{"formula": "Al2 Co3 Pt1 Ru2", "sg": "#47", "xc": "r²SCAN", "E_form [eV atom⁻¹]": -0.13}
{"formula": "As1 W1", "sg": "#129", "xc": "SCAN", "remark": "doubtful: it includes the strain energy of another functional's geometry", "E_form [eV atom⁻¹]": 0.17}
{"formula": "Cd1 Cs1 Lu1 Se3", "sg": "#63", "xc": "SCAN", "E_form [eV atom⁻¹]": -1.50}
{"formula": "Ag1 Bi1 Cu2 Se4", "sg": "#121", "xc": "SG4", "E_form [eV atom⁻¹]": -0.09}
{"formula": "Pb3LaSe4", "sg": "Cmmm", "xc": "MACE-MPA-0 (machine-learned potential)", "remark": "doubtful: it relaxed to a cell whose proportions differ from the given one's by over 8%", "E_form [eV atom⁻¹]": -0.91}
{"formula": "Co1 Ru5", "sg": "#47", "xc": "PBEsol", "E_form [eV atom⁻¹]": 0.14}
{"formula": "Bi1 S4 Ta1", "sg": "#12", "xc": "LDA", "E_form [eV atom⁻¹]": -0.79}
{"formula": "Ag3 Hf5", "sg": "#123", "xc": "PBEsol", "E_form [eV atom⁻¹]": -0.09}